First-principles data

At the r2SCAN+rVV10//PBE0-D3(BJ) level, the gas-phase reaction Al(N(CH3)2)2Cl → Al(N(CH3)2)2 + Cl (remark: not checked against measurements) shows a reaction enthalpy Δ_rH at T = 298 K of 498.9 kJ/mol.
According to ωB97M-V//ωB97X-D3(BJ), the gas-phase oxidative-addition pathway from Ru(CH2CHCH2)2 + H2 to RuH2(CH2CHCH2)2 (remark: this method missed its lab check on transition metals' reaction enthalpies) has an enthalpy change of the reaction at 298 K of -92.4 kJ/mol, a Gibbs free energy change for the reaction at 100 °C and 1 bar of -43.5 kJ/mol, a Gibbs free energy change for the reaction at 200 °C and 1 bar of -29.8 kJ/mol, a Gibbs free energy change for the reaction at 300 °C and 1 bar of -16.0 kJ/mol and a Gibbs free energy change for the reaction at 400 °C and 1 bar of -2.1 kJ/mol.
At the rev-vdW-DF2//PBE0-D3(BJ) level, the gas-phase reaction CH3NHCH2CH2N(CH3)CH3 → CH3N(CH3)CH2CH2NCH2 + H2 (remark: not checked against measurements) shows a reaction enthalpy Δ_rH at T = 298 K of 85.6 kJ/mol.
According to ωB97M-V//ωB97X-D3(BJ), the gas-phase oxidative addition Rh(acac)(CO) + HCl → RhH(acac)Cl(CO) (acac: acetylacetonate) (remark: this method missed its lab check on transition metals' reaction enthalpies) has an enthalpy change of the reaction at 298 K of -116.7 kJ/mol, a Gibbs free energy change for the reaction at 100 °C and 1 bar of -62.7 kJ/mol, a Gibbs free energy change for the reaction at 200 °C and 1 bar of -47.9 kJ/mol, a Gibbs free energy change for the reaction at 300 °C and 1 bar of -33.3 kJ/mol and a Gibbs free energy change for the reaction at 400 °C and 1 bar of -18.7 kJ/mol.
According to r2SCAN-D4//PBE0-D3(BJ), the gas-phase reaction Ir(MeCp)(chd) + H2O → Ir(OH)(chd) + MeCpH (chd: 1,3-cyclohexadiene) (remark: not checked against measurements) has a reaction enthalpy ΔH_r at T = 298 K of 165.8 kJ/mol.
At the PBE0-D3(BJ) level, the gas-phase reaction Ru(acac)2(cod) + NH3 → Ru(NH2)(acac)(cod) + Hacac (acac: acetylacetonato, cod: 1,5-cyclooctadiene) (remark: not checked against measurements) shows a reaction enthalpy ΔH_r at T = 298 K of 115.7 kJ/mol and a ΔS_rxn at 298 K and 1 bar of 60 J/(mol K).
According to ωB97M(2)//PBE0-D3(BJ), the gas-phase reaction Ta(NtBu)(OiPr)3 → Ta(NtBu)(OH)(OiPr)2 + propene (remark: not checked against measurements) has a reaction enthalpy ΔH_r at T = 298 K of 77.7 kJ/mol.
At the PBE0-D3(BJ) level, the gas-phase reaction ZnMe(NHEt) → ZnHMe + HN=CHMe (remark: not checked against measurements) shows a reaction enthalpy ΔH_r at T = 298 K of 110.4 kJ/mol and a ΔS_rxn at 298 K and 1 bar of 135 J/(mol K).
At the r2SCAN+rVV10//PBE0-D3(BJ) level, the gas-phase reaction Ta((CH3)3CN)(N(CH3)2)3 → Ta(N(CH3)2)3 + (CH3)3CN (remark: not checked against measurements; a species has a lower, rearranged form) shows a reaction enthalpy Δ_rH at T = 298 K of 582.0 kJ/mol.
According to optB88-vdW//PBE0-D3(BJ), the gas-phase reaction Mo((CH3)3CN)2(N(CH3)2)2 → Mo(CH3C(CH3)N)((CH3)3CN)(N(CH3)2)2 + CH3 (remark: not checked against measurements) has a reaction enthalpy Δ_rH at T = 298 K of 256.0 kJ/mol.
At the PW6B95-D3(BJ)//ωB97X-D3(BJ) level, the gas-phase conversion of SiHCl3 to SiCl3NHC(CH3)3 via protonolysis by (CH3)3CNH2 with release of H2 shows an enthalpy change of the reaction at 298 K of -67.8 kJ/mol.
At the PW6B95-D3(BJ)//ωB97X-D3(BJ) level, the gas-phase reaction Al(CH3)3 + Si(OH)(OSiH3)3 → Al(CH3)2(OH) + Si(CH3)(OSiH3)3 (second reactant: a molecular model of a lone silanol; surface modeled: silica) (remark: not checked against measurements) shows an enthalpy change of the reaction at 298 K of -43.3 kJ/mol.
According to PBE0-D3(BJ), the gas-phase reaction Ir(acac)(cod) + H2 → IrH(cod) + Hacac (acac: acetylacetonato, cod: 1,5-cyclooctadiene) (remark: not checked against measurements) has a reaction enthalpy ΔH_r at T = 298 K of 179.4 kJ/mol and a ΔS_rxn at 298 K and 1 bar of 93 J/(mol K).
According to ωB97M(2)//PBE0-D3(BJ), the gas-phase reaction Al(CH3)ClI → AlClI + CH3 (remark: not checked against measurements) has a reaction enthalpy Δ_rH at T = 298 K of 346.0 kJ/mol.
According to ωB97M(2)//PBE0-D3(BJ), the gas-phase reaction CF4 → CF3 + F has a reaction enthalpy Δ_rH at T = 298 K of 539.4 kJ/mol.
According to RPBE//PBE0-D3(BJ), the gas-phase reaction cyclo[CH2CH2CH2CHCH] → cyclo[CH2CH2CHCHCH] + H (remark: not checked against measurements) has a reaction enthalpy Δ_rH at T = 298 K of 317.5 kJ/mol.